First-principles data

Compound & Space group & System & Method & Result \\
\hline
tetragonal Ti$_{2}$PdSb$_{3}$ & P-4m2 & in the Hf$_{2}$PdSb$_{3}$ lattice & HSE06 hybrid DFT & D(E) averaged from about 0.2 eV below to about 0.2 eV above E$_{F}$ 0.486 states/eV per atom \\
CClF3 & Cmc21 & at 6 GPa & rVV10 & computed minimum vertical band gap 6.326 eV \\
tetragonal Au$_{4}$Al$_{2}$Sn$_{3}$BiSb$_{2}$ & I-42m & - & r2SCAN meta-GGA & V/N 24.5 Å^3/atom \\
tetragonal Zr$_{4}$CN$_{3}$ & I4/mmm & - & DFT (PBEsol) & C33 554.3 GPa; C44 141.6 GPa; Hill-averaged Poisson ratio 0.230; polycrystalline longitudinal sound velocity 8.230 km s⁻¹; isotropic aggregate V$_{S}$ 4.871 km s⁻¹; θ$_{D}$^el 701.0 K \\
tetragonal AgLaF$_{4}$ & P4/mmm & - & rMS-RPBEl & computed band-gap energy 3.26 eV \\
tetragonal Au$_{2}$MgZn & P4/mmm & in the Au$_{2}$AgZn lattice & HSE06 hybrid DFT & D(E) averaged from about 0.2 eV below to about 0.2 eV above E$_{F}$ 0.212 states/eV per atom \\
rhombohedral Ta$_{5}$V$_{2}$ & R-3m & - & DFT (PBEsol) & V/N 16.4 Å^3/atom \\
trigonal SrAg$_{2}$Se$_{2}$ & P-3m1 & - & revTPSS & formation energy per atom -0.85 eV/atom \\